Calculated properties

Cs3Mg2F7 (space group I4/mmm, tetragonal) | r²SCAN | shear modulus G: 23 GPa | modulus of elasticity: 60 GPa